Calculated properties

ZrSrSO<sub>6</sub> (P312), shear strain of +3.6% between the [11-20] and [0001] directions
functional: r²SCAN
computed minimum direct energy gap: 2.899 eV